Computed values

At the r²SCAN+rVV10 level, a random alloy of Mg0.111Zn0.889Te (F-43m) shows a ΔEf of -0.6 eV atom⁻¹.

According to r2SCAN, Rh3Se8 (R-3) has a ΔEf of -0.5 eV atom⁻¹.

According to r2SCAN, a substitutionally disordered alloy of (GaxY1−x)2O3 (x = 0.75) (C2/m) (remark: The cell didn't keep the structure that is given, since its atoms lie 0.33 Å (rms) from their sites, so its values are those of a distorted form) has a ΔEf of -2.4 eV atom⁻¹.

At the r²SCAN+rVV10 level, a random alloy of Pt0.857Ir0.143S2 (P-3m1) shows a ΔEf of -0.4 eV atom⁻¹.

According to r2SCAN, a substitutionally disordered alloy of Al3.778Bi0.222C3 (R-3m) (remark: The cell didn't keep the structure that is given, since its atoms moved up to 1.0 Å from their sites, so its values are those of a distorted form) has a ΔEf of 0.0 eV atom⁻¹.

At the r²SCAN+rVV10 level, a substitutionally disordered alloy of (BixSb1−x)2Te3 (x = 0.6335) (R-3m) shows a ΔEf of -0.2 eV atom⁻¹.

According to r2SCAN, a substitutionally disordered alloy of BaxSr1−xMoO4 (x = 0.9) (I41/a) has a ΔEf of -2.8 eV atom⁻¹.

At the r²SCAN+rVV10 level, PdTe4 (Pmna) shows a ΔEf of -0.1 eV atom⁻¹.